Simulation summary

## TiSnSe4 (P21/m, no. 11)
MACE-MPA-0 (machine-learned potential) results
remark: doubtful: it includes the strain energy of another functional's geometry
formation energy: -0.68 eV per atom

## Ba2SnPbO6 (I4/m, no. 87)
rVV10 results
remark: doubtful: it includes the strain energy of another functional's geometry
formation energy: -2.17 eV per atom

## ordered W0.5Mo0.5SSe (Pm, no. 6)
LDA results
remark: doubtful: it includes the strain energy of another functional's geometry
formation energy: -0.85 eV per atom

## ordered Li2VMo0.5W0.5O4 (P-1, no. 2)
TPSS results
remark: doubtful: it includes the strain energy of another functional's geometry
formation energy: -2.04 eV per atom

## ZrPtSe2Te2 (Pm, no. 6), 2D slab, 1 layer
PBE+D3(BJ) results
formation energy: -0.57 eV per atom

## ordered Mg0.5Zn0.5Cl2 (C2/m, no. 12), 2D slab, 1 layer
LDA results
remark: doubtful: it includes the strain energy of another functional's geometry
formation energy: -1.66 eV per atom

## ordered Rb0.5K0.5Sr3 (P-6m2, no. 187)
PBEsol results
formation energy: 0.12 eV per atom

## IrRu2Fe6Ni3 (Cmmm, no. 65)
r2SCAN results
remark: doubtful: it includes the strain energy of another functional's geometry
formation energy: 0.07 eV per atom

## alpha-potassium acid fluoride (I4/mcm, no. 140)
r2SCAN results
formation energy: -2.42 eV per atom
experimental value: formation enthalpy = -927.7 kJ/mol, or -2.404 eV/atom (298.15 K)

## wurtzite InAs (P63mc)
PBEsol results
formation energy: -0.20 eV per atom
experimental value: InAs (ZnS type, F-43m): formation enthalpy = -0.299 eV/atom (298 K)

## Be3ZnSTeSe2 (Cm, no. 8)
PBEsol results
remark: doubtful: it includes the strain energy of another functional's geometry
formation energy: -0.66 eV per atom

## La3FeO6 (R3, no. 146)
PBEsol results
formation energy: -2.79 eV per atom

## BeHg2Zn (P21, no. 4)
PBEsol results
formation energy: 0.21 eV per atom

## ZrPtS2Se2 (Pm, no. 6), 2D slab, 1 layer
rev-vdW-DF2 results
formation energy: -0.83 eV per atom

## Ti4Ta2NbMoC8 (Pm, no. 6)
LDA results
remark: doubtful: it includes the strain energy of another functional's geometry
formation energy: -0.72 eV per atom

## W2MoTe3SSe2, sheet
PET-MAD-S 1.6+D3(BJ) (machine-learned potential) results
formation energy: -0.35 eV per atom